{"formula": "NbTe₂", "sg": "#167", "xc": "r²SCAN+D4", "formation energy from the elements [eV/atom]": -0.52}
{"formula": "BaPbS₄", "sg": "#79", "xc": "r²SCANh", "formation energy from the elements [eV/atom]": -1.04}
{"formula": "Ba₁₆HfOsW₆O₄₀", "sg": "#1", "xc": "r2SCAN", "formation energy from the elements [eV/atom]": -2.87}
{"formula": "NiAlO₂", "sg": "#166", "xc": "LDA", "formation energy from the elements [eV/atom]": -2.28}
{"formula": "Ba₁₉Se₂₁", "sg": "#2", "xc": "r²SCAN+rVV10", "formation energy from the elements [eV/atom]": -2.23}
{"formula": "Mg₇Co₂O₉", "sg": "#225", "xc": "r²SCAN+U", "formation energy from the elements [eV/atom]": -2.64}
{"formula": "CsGaC₉Te₂", "sg": "#10", "xc": "r²SCAN+rVV10", "formation energy from the elements [eV/atom]": -0.20}
{"formula": "NiMo₂O₇", "sg": "#4", "xc": "r²SCAN+U", "formation energy from the elements [eV/atom]": -1.75}
{"formula": "Na₃Be₂ZnP₃", "sg": "#63", "xc": "r2SCAN", "formation energy from the elements [eV/atom]": -0.58}
{"formula": "beta-CoGa", "lab value": "formation enthalpy -71 kJ/mol (B2)", "xc": "r2SCAN", "formation energy from the elements [eV/atom]": -0.19}
{"formula": "Ti₂CN", "sg": "#129", "xc": "r2SCAN", "formation energy from the elements [eV/atom]": -1.49}
{"formula": "Ca₃Al₂Te₂O₁₂", "sg": "#1", "xc": "r2SCAN", "formation energy from the elements [eV/atom]": -2.44}
{"formula": "RbScTe₂", "sg": "#140", "xc": "r²SCAN+rVV10", "formation energy from the elements [eV/atom]": -1.34}
{"formula": "CaMg₄Se₅", "sg": "#87", "xc": "r²SCAN+rVV10", "formation energy from the elements [eV/atom]": -1.62}
{"formula": "CuMgBe2AlO5", "sg": "R3m", "xc": "r2SCAN", "formation energy from the elements [eV/atom]": -2.60}
{"formula": "rhombohedral C60 polymer (C)", "sg": "R-3m", "lab value": "C (diamond, Fd-3m): formation enthalpy 1.895 kJ/mol (298 K)", "xc": "r²SCAN+rVV10", "formation energy from the elements [eV/atom]": 0.44}
{"formula": "YAg2Ga", "sg": "Pmma", "xc": "r2SCAN", "formation energy from the elements [eV/atom]": -0.24}
{"formula": "Cu₄Hf₇S₁₆", "sg": "#166", "xc": "r²SCAN+rVV10", "formation energy from the elements [eV/atom]": -1.47}
{"formula": "Na₂₆ScNb₇O₃₂", "sg": "#1", "xc": "r2SCAN", "formation energy from the elements [eV/atom]": -2.34}
{"formula": "NaNbO₃", "sg": "#9", "lab value": "NaNbO3 (Pbcm): formation enthalpy -1315.9 kJ/mol (298 K)", "xc": "r2SCAN", "formation energy from the elements [eV/atom]": -2.69}
{"formula": "Sc3HfN", "sg": "P3m1", "xc": "r2SCAN", "formation energy from the elements [eV/atom]": -0.81}
{"formula": "MnTi₂O₅", "sg": "#55", "xc": "r2SCAN", "formation energy from the elements [eV/atom]": -2.92}
{"formula": "CsSc10Hf4Te24", "sg": "C2/m", "xc": "r²SCAN+rVV10", "formation energy from the elements [eV/atom]": -1.26}
{"formula": "TiVGaGeC", "sg": "#62", "xc": "r2SCAN", "formation energy from the elements [eV/atom]": -0.57}
{"formula": "TaNb₂Bi", "sg": "#129", "xc": "r²SCAN+rVV10", "formation energy from the elements [eV/atom]": -0.02}
{"formula": "PrMgCo₄", "sg": "#216", "xc": "r2SCAN", "formation energy from the elements [eV/atom]": 0.07}
{"formula": "La4Si3O12", "sg": "I-43d", "xc": "r2SCAN", "formation energy from the elements [eV/atom]": -3.50}
{"formula": "Ti4BeGe5Sb2", "sg": "Amm2", "xc": "r2SCAN", "formation energy from the elements [eV/atom]": -0.40}
{"formula": "InGa₃SeS₃", "sg": "#194", "xc": "HSE06", "formation energy from the elements [eV/atom]": -0.70}
{"formula": "CaUZr₂₂O₂₄N₁₆", "sg": "#6", "xc": "r²SCANh", "formation energy from the elements [eV/atom]": -2.90}
{"formula": "Zr₃WN₆", "sg": "#206", "xc": "r2SCAN", "formation energy from the elements [eV/atom]": -1.39}
{"formula": "YBiMg₆O₉", "sg": "#11", "xc": "r²SCAN+U", "formation energy from the elements [eV/atom]": -2.83}